Simulation summary

With DFT-LDA, we obtain for an isolated sheet of MoSSe3W (P2_1/m, no. 11) (2 layers) a theoretical bandgap of 1.15 eV.